Computed values

With r²SCAN+SOC, we obtain for tetragonal La<sub>4</sub>Pd<sub>2</sub>Zn<sub>2</sub>BC [I4/mmm] a calculated band gap of 0.00 eV.

With rev-vdW-DF2, we obtain for orthorhombic AlAuOSe [Cmme] (remark: doubtful: it includes the strain energy of another functional's geometry) an energy of formation of -1.04 eV/atom.

Calculations on rhombohedral Ga<sub>2</sub>CO [R-3m] with r²SCAN yield a density of 6.328 g/cm³, a mean distance to the nearest neighbour of 2.029 Å, a lattice constant a of 3.155 Å, a lattice constant c of 30.58 Å and a mean distance from the Ga site to its first shell of neighbours of 2.095 Å.

Calculations on orthorhombic ScAlO<sub>2</sub>Cl<sub>2</sub> [Pmm2] with DD-RSH-CAM yield a calculated band gap of 7.37 eV.